{"compound": "HfO2, polar orthorhombic phase (Pca21)", "system": "(001) orientation, +1% biaxial strain, uniform P reversal, polar ↔ spacer layer exchange", "method": "r2SCAN", "remark": "not checked against measurements", "switching barrier [meV per formula unit]": 85.0, "spontaneous polarization (half the charge switched along c) [μC/cm²]": 48.4}
{"compound": "gas-phase dissociation tBuNH2 → tBu + NH2", "system": "parent molecule: tert-butylamine", "method": "r2SCAN-D4//ωB97X-D3(BJ)", "remark": "not checked against measurements", "bond dissociation energy at 0 K [eV]": 3.19}
{"compound": "gas-phase reaction CoCp(CO)2 + H2 → CoH(CO)2 + CpH", "method": "ωB97M-V//PBE0-D3(BJ)", "remark": "not checked against measurements; unsure, as CCSD(T) disagrees; a ground state's spin is unsure", "reaction enthalpy at 298 K [kJ/mol]": 197.9, "Gibbs energy of reaction at 298 K and 1 bar [kJ/mol]": 171, "Gibbs energy of reaction at 500 K and 1 bar [kJ/mol]": 152, "Gibbs energy of reaction at 700 K and 1 bar [kJ/mol]": 134}
{"compound": "ordered Ge0.25Si0.75", "space_group": "P-4m2", "system": "tungsten on the germanium site (W(Ge)), atomically ordered alloy, growth limit most favourable to defect formation, tungsten and germanium chemical potentials of -0.93 and 0 eV, respectively, measured from the elements", "method": "r2SCAN with HSE06 band edges", "remark": "not checked against measurements", "formation energy with Fermi level at valence band top (charge 0) [eV]": 4.43, "formation energy with Fermi level at valence band top (charge -1) [eV]": 5.31, "formation energy with Fermi level in mid gap [eV]": 4.43}